DFT results

## low-density a-InGaZnO4 (ρ = 5.53 g/cm³), Ga atom (bonded to 4 O; 2.38 Å from the defect) at an O vacancy holding two H (charge +2; as one H on metal and a hydroxyl; the missing O was bonded to 1 Ga and 2 Zn; nearest metals Ga at 2.1 Å, Zn at 2.2 Å, Zn at 2.5 Å, Zn at 3.3 Å and Ga at 3.9 Å)
r²SCAN results
remark: not checked against measurements; a learned potential made the glass; without the cell's charged background, about 0.2 eV higher per unit of positive charge; with the core hole its sign may differ
Ga 1s binding energy shift in the initial-state approximation, relative to the Ga mean in the pristine film: 0.56 eV
initial-state Ga 1s core-level binding energy shift relative to the same atom in the defect-free structure: 0.61 eV

## amorphous SiO2 with 4.1 OH per nm², MoO2Br2 adsorbed on a full inhibitor layer of acetic acid (bound by AcOH + OH* → C2H3O2* + H2O; 3.4 per nm²), 1.45 nm² cell, gas at 10 Pa
transition-state theory on rev-vdW-DF2//r2SCAN+rVV10 results
remark: not checked against measurements; one patch of a glass that a learned potential made; the slab has a lower form; with estimated vibrations
log10 of the fractional coverage of physisorbed or chemisorbed intact molecules in equilibrium with the gas at 400 °C, not counting reactions: -9.0

## *AlH3F → *AlH3 + *F over W(110)
harmonic transition-state theory on optB88-vdW//rev-vdW-DF2 results
remark: the same calculation in rev-vdW-DF2 missed its lab check on barriers
log10 of the forward rate coefficient in s⁻¹ at 200 °C: 1.7
log10 of the forward rate coefficient in s⁻¹ at 300 °C: 3.6
log10 of the forward rate coefficient in s⁻¹ at 400 °C: 5.0
log₁₀(k_−1/s⁻¹), reverse step, per site with θ = 1 for each reacting adsorbate, T = 300 °C: 11.3

## Si(nPr)(OMe)3 adsorbed on amorphous HfO2 with 6.7 OH per nm², coverage 0.42 per nm², intact
r2SCAN+rVV10 results
remark: not checked against measurements; one small patch, and a learned potential made the glass
E_ad (negative values indicate attraction to the surface): -1.53 eV

## silicon (Si), Fe substitutional (Fe(Si)), charge -1, 1 unpaired electron, no free-carrier scattering, 1e20 defects/cm³
PBEsol (partly with r2SCAN force constants) + T-matrix and Boltzmann transport results
remark: the same calculation in r2SCAN missed its lab check on dopants that give free carriers; leaves out scattering by the defect's spin or reorientation; rough, as its electronic state depends on the k-points
phonon thermal conductivity at 300 K with mean free paths limited to 20 nm by boundary scattering: 11.2 W m-1 K-1
phonon thermal conductivity at 300 K with mean free paths limited to 100 nm by boundary scattering: 19.9 W m-1 K-1
phonon thermal conductivity at 300 K with mean free paths limited to 1000 nm by boundary scattering: 27.2 W m-1 K-1

## the reaction AlH2Br* → AlHBr* + H* on Mo(110)
harmonic transition-state theory on rev-vdW-DF2 results
remark: this method missed its lab check on barriers
log10 of the forward rate coefficient in s⁻¹ at 200 °C: 12.7
log10 of the forward rate coefficient in s⁻¹ at 300 °C: 12.8
log10 of the forward rate coefficient in s⁻¹ at 400 °C: 12.8
log10 of the reactive sticking coefficient at 300 °C: 0.0

## dissociation of adsorbed CH3OH into adsorbed CH2OH and H on Ru(0001) at an EtCp precoverage of 1.9 nm⁻², 1.59 nm² cell
harmonic transition-state theory on optB88-vdW//rev-vdW-DF2 results
remark: the same calculation in rev-vdW-DF2 missed its lab check on clean surfaces' barriers
log10 of the forward rate coefficient in s⁻¹ at 200 °C: 3.9
log10 of the forward rate coefficient in s⁻¹ at 300 °C: 5.2
log10 of the forward rate coefficient in s⁻¹ at 400 °C: 6.1
log₁₀(k_−1/s⁻¹), reverse step, per site with θ = 1 for each reacting adsorbate, T = 300 °C: 5.1

## hydroxylated α-Al2O3(0001) surface with 15.3 bridging OH groups per nm², Ti atom (in Cl3Ti; bonded to 3 Cl, and to 3 O of the surface) of the adsorbed product of the step O-H* + TiCl4 → O-TiCl3* + HCl, coverage 0.73 per nm²
r2SCAN on r2SCAN+rVV10 geometries results
remark: the product may have lower forms
net Bader charge of the titanium atom in the ground state: 2.18 e